Calculated properties

Task: estimate the HSE06@PBE result for defect chalcopyrite mercury gallium selenide (+1.5% uniaxial strain along [001], other dimensions held).
Answer: theoretical Eg^dir 1.771 eV
As measured, unstrained HgGa2Se4 (thiogallate, I-4) has a smallest direct gap of 1.95 eV (300 K, optical).

Task: estimate the vdW-DF-C09 result for rhombohedral PtCoOSe (R3m, no. 160) (remark: without LO-TO splitting).
Answer: highest-frequency Γ mode without LO–TO splitting 618 cm^-1

Q: What does DFT-PBE give for rhombohedral CrNi3 intermetallic (R-3m, no. 166) (-1.2% biaxial strain in the (0001) plane)?
A: The volume is 11 Å³/atom.

Q: What does DFT (LDA) give for Zr5C2N3 (R-3m)?
A: The density of states within about 0.2 eV of the Fermi energy is 0.256 states/eV per atom.

Q: What does AM05 give for Fe2Pt3Ni3 (P4mm)?
A: The net magnetization is 1.1 μ_B/atom.

Task: estimate the DFT-PBE result for MgSn3S4 (R-3m).
Answer: volume 23 Å³/atom

Task: estimate the DFT (LDA) result for trigonal scandium indium nitride Sc2InN3 (P-3m1, no. 164) (-1% uniaxial strain along [0001]) (remark: doubtful).
Answer: harmonic mean of the directional hole effective masses 0.388 m0

Task: estimate the DFT-r2SCAN result for Ca2NiWO6 (I4/m) (on the lattice of Sr2NiWO6).
Answer: net magnetization 0.2 μ_B/atom

Q: What does DFT-r2SCAN give for MgSiO3 (R32) (-2.4% uniaxial strain along [1-100])?
A: The theoretical bandgap energy is 5.8 eV.
Experiment gives unstrained MgSiO3 (enstatite, Pbca) a band gap of 8.8 eV (300 K, normal-incidence specular reflectance).

Task: estimate the DFT-PBEsol result for M'-yttrium tantalate (-3.6% biaxial strain in the (001) plane).
Answer: harmonic mean of the directional hole effective masses 1.931 m0, ΔE vs. the undeformed cell 31.44 meV atom⁻¹ and mean in-plane stress σ∥ (positive = tensile) -11.94 GPa

Q: What does DFT (LDA) give for rhombohedral tin hafnium oxide SnHfO3 (R-3, no. 148) (-1.5% biaxial strain in the (0001) plane)?
A: The effective mass of electrons is 0.97 m0.

Q: What does DFT-PBE give for monoclinic calcium lanthanum titanium oxide CaLa2TiO6 (P21/c, no. 14)?
A: The volume is 14 Å³/atom.